AlSb2S2Br5 (P-1)
functional: r2SCAN+D4
formation enthalpy: -0.77 eV atom⁻¹

CoScF6 (R-3)
functional: PBE0
magnetic moment: 0.00 μB/atom

K2PtCl6-type Rb2MoBr6
functional: r2SCAN+U+rVV10
theoretical density: 4.34 g cm⁻³
signed distance to the hull of all other phases (positive above): 3 meV atom⁻¹

Ir10Pd4P5 (P4/mmm), no spin
functional: DFT-r2SCAN
theoretical density: 15.11 g cm⁻³
cohesive energy: 5.82 eV atom⁻¹
density of states at the Fermi level: 0.70 per eV per atom